Calculated properties

Compound & Symmetry & Case & Theory & Remark & Result \\
\hline
Sr3Ca3As4P2 & P-62m & neutral P vacancy, 36-atom cell & r2SCAN meta-GGA & - & cell spin magnetic moment 1 μB; maximum local spin moment 0.096 μB \\
BaUSi$_{2}$O$_{8}$ & Cmcm & In atom occupying a Si lattice site, 1 in every 4 substituted & PBEsol+U & - & cell spin magnetic moment 0.993 μB; maximum local spin moment 0.199 μB \\
CuMoO$_{4}$-III & - & Se atom occupying a Cu lattice site, 1 in every 4 substituted & GAM & not the ground state & cell spin magnetic moment 0.999 μB; maximum local spin moment 0.361 μB \\
Ba$_{3}$NiO$_{4}$ & R-3c & Zn atom occupying a Ni lattice site, 1 in every 4 substituted & DFT (PBEsol) & - & cell spin magnetic moment 6 μB; maximum local spin moment 1.231 μB \\
CsFe2S3 & C2/m & neutral Cs vacancy, 24-atom cell & r2SCAN meta-GGA & doubtful & cell spin magnetic moment 0.002 μB; maximum local spin moment 2.655 μB \\
Ba$_{2}$MgB$_{2}$O$_{6}$ & R-3m & Cd atom occupying a B lattice site, 1 in every 8 substituted & DFT-LDA & - & cell spin magnetic moment 1 μB; maximum local spin moment 0.181 μB \\
Zn$_{2}$GeO$_{4}$ & I4$_{1}$/amd & In atom occupying a Ge lattice site, 1 in every 4 substituted & EV93 & - & cell spin magnetic moment 0.939 μB; maximum local spin moment 0.102 μB \\
Ca7Mg2N6 & C2/m & O substituting for N (5-fold site), 1 in 12 & r2SCAN+D4 & - & cell spin magnetic moment 1 μB; maximum local spin moment 0.043 μB \\
In$_{2}$Si$_{2}$O$_{7}$ & Fd-3m & Ga atom occupying a Si lattice site, 1 in every 8 substituted & r2SCAN+D3(BJ)-ATM & - & cell spin magnetic moment 1 μB; maximum local spin moment 0.104 μB \\
ordered Ge$_{0.75}$Si$_{0.25}$ & P3m1 & As atom occupying a Si lattice site (site 1 of 4), 1 in every 12 substituted & HSE06 hybrid DFT & doubtful & cell spin magnetic moment 1 μB \\
vesignieite (BaH$_{2}$Cu$_{3}$V$_{2}$O$_{10}$) & C2/m & neutral vanadium on the Cu site (2-fold site), 36-atom simulation cell & r2SCAN meta-GGA & not the ground state & cell spin magnetic moment 6 μB \\
NbTeBr$_{3}$ & P2/c & neutral missing Br atom (site 1 of 3), 40-atom simulation cell & rVV10 & - & cell spin magnetic moment 1 μB; maximum local spin moment 0.442 μB \\
pyrochlore La$_{2}$Sn$_{2}$O$_{7}$ & - & Ta atom occupying a La lattice site, 1 in every 8 substituted & r2SCAN meta-GGA & doubtful: the moment doesn't fit the electron count, so bands are partly filled on this k-mesh & cell spin magnetic moment 1.889 μB; maximum local spin moment 0.447 μB \\
Mg5Zn3Se8 & Cmm2 & Bi substituting for Zn (site 2 of 2), 1 in 6 & WC & - & cell spin magnetic moment 1 μB; maximum local spin moment 0.534 μB \\
MgZrCo4 & F-43m & Al substituting for Mg, 1 in 4 & r2SCAN+rVV10 & doubtful & cell spin magnetic moment 21.71 μB \\
Sc$_{4}$In$_{3}$N$_{7}$ & Imm2 & C atom occupying a N lattice site (site 3 of 7), 1 in every 14 substituted & r2SCAN meta-GGA & doubtful: the moment doesn't fit the electron count, so bands are partly filled on this k-mesh & cell spin magnetic moment 0.750 μB; maximum local spin moment 0.293 μB \\